orthorhombic Pt₂MnZr (Pmmm), -0.5% (001) biaxial strain / r2SCAN (remark: not the ground state) / magnetic moment: 0.00 μ_B/atom